CaPtSi (space group P2_13), (111) surface plane by DFT-r2SCAN -> surface energy γ 1.33 J/m²
Ca5Sm2Rh (space group R-3m), (01-18) surface plane by DFT-PBEsol -> surface energy γ 0.63 J/m²